compound & space group & system & method & E$_{surf}$ [J/m^2] \\
\hline
Mg(VO)$_{2}$(PO$_{4}$)$_{2}$ (010) surface & P2$_{1}$/c & terminated by a half-occupied layer of O over V & r2SCAN+U & 0.72 \\
palladium selenate (021) surface & C2/c & terminated by O over a half-occupied layer of Pd and Se & r²SCAN & 0.49 \\
Y$_{2}$ScIrGa$_{3}$Ge$_{2}$ (010) surface & Amm2 & terminated by Y over Ge & r²SCAN & 1.12 \\
MgPdF$_{6}$ (01$\bar{1}$2) surface & R$\bar{3}$ & terminated by F over 2 F & r²SCAN & 0.44 \\
ScWO$_{4}$ (111) surface & Cmmm & terminated by 2 O over ScW & r2SCAN+U & 1.30 \\
alpha-bismuth telluride (01$\bar{1}$11) surface & - & terminated by Te (out of BiTe) over Bi (out of BiTe) and Te & r2SCAN+rVV10 & 0.34 \\
HoOF & R-3m & (01-12) surface, ending in OF over Ho & r²SCAN & 0.90 \\
SrAg$_{2}$TiS$_{4}$ (001) surface & I222 & terminated by Ag over 2 S & r²SCAN & 0.33 \\
mercury tungstate (110) surface & C2/c & terminated by a half-occupied layer of Hg over O & r²SCAN & 0.46 \\
Ca3IrO6 & R-3 & (01-12) surface, ending in CaO2 over Ca & r²SCAN & 1.07 \\
Be$_{2}$PN$_{3}$ (100) surface & Cmc2$_{1}$ & terminated by Be over N & r²SCAN & 1.66 \\
KErW2O8 & C2/c & (110) surface, ending in O over 2 O & r²SCAN & 0.73 \\